First-principles data

band alignment (HSE06, as a correction to r²SCAN+rVV10) gives a Li2CdSiTe3Se(1 1 0) slab (space group No. 8) (against: water) (remark: from the mean of two faces 0.6 eV apart; about 0.6 eV less on a face of like energy; a learned potential puts a cut that couldn't be used 0.05 J/m² lower) a limiting overpotential available for splitting neutral water on the most stable crystal face at the HSE06 level of 0.39 eV.

band alignment (HSE06, as a correction to r²SCAN+rVV10) predicts that a Li2ZnSiSe4(1 0 1) slab (space group No. 121) (against: water) (remark: about 1.2 eV less on a face of like energy) has a limiting overpotential available for splitting neutral water on the most stable crystal face at the HSE06 level of 0.49 eV.